Simulation summary

1. melonite (NiTe<sub>2</sub>), (11-20) surface, thickness t = 3.9 Å: PBE density of states within about 0.2 eV of the Fermi energy 0.732 states/eV per atom
2. NiAs-type CrTe: r2SCAN density of states within about 0.2 eV of the Fermi energy 0.396 states/eV per atom, ⟨v<sub>F</sub>⟩ 4.208 10⁵ m/s, spin polarisation near the Fermi level 68.00 %, maximum site-projected spin moment 3.875 μ_B; vs experimental value: ordered moment 2.45 μB (NiAs type, for Cr)
3. In (space group Fm-3m): LDA density of states within about 0.2 eV of the Fermi energy 0.436 states/eV per atom, ⟨v<sub>F</sub>⟩ 14.24 10⁵ m/s
4. FeNi<sub>2</sub> (space group I4/mmm): PBE density of states within about 0.2 eV of the Fermi energy 0.824 states/eV per atom, ⟨v<sub>F</sub>⟩ 3.626 10⁵ m/s, spin polarisation near the Fermi level -58.66 %, G<sub>Hill</sub> 86.96 GPa, VRH Young's modulus 226.3 GPa, elastic constant C<sub>11</sub> 342.5 GPa
5. TiRe, film with its surfaces parallel to the (010) planes, around 9 Å thick, {110} surface in the parent cubic setting, substitutional Hf on the outermost Ti sites: WC density of states within about 0.2 eV of the Fermi energy 1.069 states/eV per atom
6. (010)-oriented Ta<sub>2</sub>VCN<sub>2</sub> surface (space group Amm2), thickness t = 13.6 Å: PBE density of states within about 0.2 eV of the Fermi energy 0.589 states/eV per atom
7. (010)-oriented TiMoPt<sub>2</sub>Ni<sub>2</sub> surface (space group Cm), thickness t = 8.2 Å: LDA density of states within about 0.2 eV of the Fermi energy 0.851 states/eV per atom
8. (11-20)-oriented ordered Hf<sub>0.75</sub>Ti<sub>0.25</sub>C surface (space group R-3m), thickness t = 8.0 Å: PBE density of states within about 0.2 eV of the Fermi energy 0.398 states/eV per atom
9. Li3InGa (space group R3m): PBE density of states within about 0.2 eV of the Fermi energy 0.198 states/eV per atom
10. gray antimony (Sb): PBE (remark: doubtful) density of states within about 0.2 eV of the Fermi energy 0.071 states/eV per atom
11. GeSiCSn (space group R3m): BLYP density of states within about 0.2 eV of the Fermi energy 0.037 states/eV per atom
12. GeSSe (space group P2/m): PBE+D3(BJ) (remark: doubtful) density of states within about 0.2 eV of the Fermi energy 0.121 states/eV per atom
13. (110)-oriented B2 MnPd surface (space group Pm-3m), thickness t = 4.3 Å: PBEsol (remark: not the ground state) density of states within about 0.2 eV of the Fermi energy 0.485 states/eV per atom, spin polarisation near the Fermi level -42.67 %
14. (10-10)-oriented TiMoN<sub>2</sub> surface (space group P-3m1), thickness t = 4.9 Å: PBEsol density of states within about 0.2 eV of the Fermi energy 0.528 states/eV per atom
15. MnZnSe2 (space group P-3m1), (10-10) surface, 6.5 Å film: PBEsol density of states within about 0.2 eV of the Fermi energy 0.340 states/eV per atom, spin polarisation near the Fermi level -24.52 %, maximum site-projected spin moment 4.048 μ_B
16. Co<sub>3</sub>ZnSi<sub>5</sub> (space group P3m1): PBE density of states within about 0.2 eV of the Fermi energy 0.491 states/eV per atom, G<sub>Hill</sub> 39.22 GPa, VRH Young's modulus 108.4 GPa, elastic constant C<sub>11</sub> 206.1 GPa, elastic constant C<sub>12</sub> 127.4 GPa, elastic constant C<sub>13</sub> 132.8 GPa
17. (100)-oriented β-Sn surface, thickness t = 8.7 Å: r2SCAN+SOC density of states within about 0.2 eV of the Fermi energy 0.511 states/eV per atom
18. CeLaTeI<sub>2</sub> (space group R3m): PBE+D3(BJ) density of states within about 0.2 eV of the Fermi energy 1.459 states/eV per atom, spin polarisation near the Fermi level 67.14 %, maximum site-projected spin moment 1.048 μ_B
19. (111)-oriented L12 AuTi<sub>3</sub> surface, thickness t = 7.0 Å: r2SCAN density of states within about 0.2 eV of the Fermi energy 1.315 states/eV per atom
20. PdNiGeSi (space group Pmc21), (010) surface, 5.9 Å film: r2SCAN density of states within about 0.2 eV of the Fermi energy 0.490 states/eV per atom
21. Hf<sub>3</sub>C<sub>2</sub>N (space group I4/mmm): PBEsol density of states within about 0.2 eV of the Fermi energy 0.196 states/eV per atom
22. rock-salt ThN: r2SCAN density of states within about 0.2 eV of the Fermi energy 0.470 states/eV per atom, ⟨v<sub>F</sub>⟩ 7.360 10⁵ m/s
23. Pt<sub>2</sub>Pd<sub>3</sub>, film with its surfaces parallel to the (100) planes, ~8 Å thick ({211} of the parent cubic lattice): PBE density of states within about 0.2 eV of the Fermi energy 2.022 states/eV per atom
24. (101)-oriented CuO surface (space group P4<sub>2</sub>/mmc), thickness t = 7.7 Å: PBEsol+D3(BJ) density of states within about 0.2 eV of the Fermi energy 0.712 states/eV per atom
25. R8 Ge (space group R-3), (11-20) surface, 17.5 Å film, hydrogen-capped: PBE (remark: doubtful) density of states within about 0.2 eV of the Fermi energy 0.042 states/eV per atom
26. (010)-oriented ordered Zr<sub>1.5</sub>Ti<sub>0.5</sub>N surface (space group Amm2), thickness t = 7.7 Å: LDA density of states within about 0.2 eV of the Fermi energy 0.929 states/eV per atom
27. (001)-oriented AuAl surface (space group Pnma), thickness t = 9.4 Å: LDA density of states within about 0.2 eV of the Fermi energy 0.332 states/eV per atom
28. (111)-oriented face-centered cubic Rh surface, thickness t = 8.7 Å: PW91 density of states within about 0.2 eV of the Fermi energy 1.738 states/eV per atom
29. (001)-oriented ZrNi<sub>4</sub>As<sub>2</sub> surface (space group P4<sub>2</sub>/mnm), thickness t = 7.4 Å: WC density of states within about 0.2 eV of the Fermi energy 0.795 states/eV per atom
30. (010)-oriented ordered Sn<sub>0.5</sub>Ge<sub>0.25</sub>Si<sub>0.25</sub> surface (space group Cm), thickness t = 11.0 Å: rSCAN (remark: doubtful) density of states within about 0.2 eV of the Fermi energy 0.310 states/eV per atom
31. RhPbBi (space group Ima2): PBEsol density of states within about 0.2 eV of the Fermi energy 0.579 states/eV per atom
32. NbSe<sub>2</sub> (space group P6<sub>3</sub>/mmc), atomically thin sheet, 5-layer: PBE+D3(BJ) density of states within about 0.2 eV of the Fermi energy 0.871 states/eV per atom